Computed values

SrCaPI (R3m)
functional: PBEsol
c13: 19.76 GPa
c33: 52.28 GPa
c44: 19.62 GPa
Poisson's ratio (Hill): 0.245
longitudinal wave speed c_L in a polycrystal: 4.022 km s⁻¹
polycrystalline transverse sound velocity: 2.337 km s⁻¹

Ba2AuSi (R3m)
functional: HSE06
c13: 3.16 GPa
c33: 24.69 GPa
c44: 1.23 GPa
Poisson's ratio (Hill): 0.299

NaLi2BiBr6 (sodium lithium bismuth bromide) (R-3)
functional: PBEsol
c13: 6.89 GPa
c33: 15.93 GPa
c44: 5.71 GPa
Poisson's ratio (Hill): 0.259
longitudinal wave speed c_L in a polycrystal: 2.403 km s⁻¹
polycrystalline transverse sound velocity: 1.371 km s⁻¹

RbK2TeF (P4/mmm)
functional: PBEsol
c13: 9.00 GPa
c33: 48.07 GPa
c44: 10.90 GPa
Poisson's ratio (Hill): 0.235
longitudinal wave speed c_L in a polycrystal: 3.434 km s⁻¹
polycrystalline transverse sound velocity: 2.021 km s⁻¹

B2CSe (I-42d)
functional: PBEsol
c13: 109.4 GPa
c33: 407.1 GPa
c44: 213.5 GPa
Poisson's ratio (Hill): 0.148
longitudinal wave speed c_L in a polycrystal: 9.616 km s⁻¹
polycrystalline transverse sound velocity: 6.179 km s⁻¹

Cs2Sr2SbAs (P4mm)
functional: PBEsol
c13: 12.05 GPa
c33: 29.27 GPa
c44: 4.27 GPa
Poisson's ratio (Hill): 0.302
longitudinal wave speed c_L in a polycrystal: 2.594 km s⁻¹
polycrystalline transverse sound velocity: 1.382 km s⁻¹

SnBeSeTe (P63mc)
functional: rVV10
c13: 12.04 GPa
c33: 30.68 GPa
c44: 5.53 GPa
Poisson's ratio (Hill): 0.288

In7AlP8 (indium aluminum phosphide) (R3m)
functional: PBEsol
c13: 39.17 GPa
c33: 129.5 GPa
c44: 29.34 GPa
Poisson's ratio (Hill): 0.291
empirically estimated Vickers hardness: 5.055 GPa
longitudinal wave speed c_L in a polycrystal: 5.009 km s⁻¹

CoNiIr4 intermetallic (P4/mmm)
functional: PBEsol
c13: 229.2 GPa
c33: 453.2 GPa
c44: 229.0 GPa
largest atomic spin magnetic moment: 1.202 μB
Poisson's ratio (Hill): 0.255
longitudinal wave speed c_L in a polycrystal: 5.505 km s⁻¹

Be2CuAlTe4 (beryllium copper aluminum telluride) (I-42m)
functional: PBEsol
c13: 44.99 GPa
c33: 90.05 GPa
c44: 41.45 GPa
Poisson's ratio (Hill): 0.272
longitudinal wave speed c_L in a polycrystal: 4.392 km s⁻¹
polycrystalline transverse sound velocity: 2.459 km s⁻¹

CaYPd2 intermetallic (P4/mmm)
functional: PBEsol
c13: 47.28 GPa
c33: 109.7 GPa
c44: 28.51 GPa
Poisson's ratio (Hill): 0.309
longitudinal wave speed c_L in a polycrystal: 4.068 km s⁻¹
polycrystalline transverse sound velocity: 2.137 km s⁻¹

TaRh intermetallic (P4/mmm)
functional: PBEsol
c13: 194.2 GPa
c33: 428.8 GPa
c44: 123.5 GPa
Poisson's ratio (Hill): 0.338
longitudinal wave speed c_L in a polycrystal: 5.041 km s⁻¹
polycrystalline transverse sound velocity: 2.494 km s⁻¹

KLiSe (potassium lithium selenide) (P-6m2)
functional: WC
c13: 7.49 GPa
c33: 38.62 GPa
c44: 11.35 GPa
Poisson's ratio (Hill): 0.232
longitudinal wave speed c_L in a polycrystal: 4.066 km s⁻¹
polycrystalline transverse sound velocity: 2.403 km s⁻¹

Ba2LaAu intermetallic (P4/mmm)
functional: PBEsol
c13: 15.00 GPa
c33: 27.06 GPa
c44: 14.85 GPa
Drude plasma energy ħω_p averaged over directions: 3.770 eV
in-plane Drude plasma frequency: 3.919 eV
intraband plasma energy for polarisation parallel to the c axis: 3.453 eV

CsRbS (cesium rubidium sulfide) (P42/mmc)
functional: GAM
c13: 8.69 GPa
c33: 26.99 GPa
c44: 2.15 GPa
Poisson's ratio (Hill): 0.362
longitudinal wave speed c_L in a polycrystal: 2.570 km s⁻¹
polycrystalline transverse sound velocity: 1.196 km s⁻¹

Mg2CuGaSe4 (magnesium copper gallium selenide) (I-42m)
functional: PBEsol
c13: 48.53 GPa
c33: 77.78 GPa
c44: 24.85 GPa
Poisson's ratio (Hill): 0.345
longitudinal wave speed c_L in a polycrystal: 4.385 km s⁻¹
polycrystalline transverse sound velocity: 2.132 km s⁻¹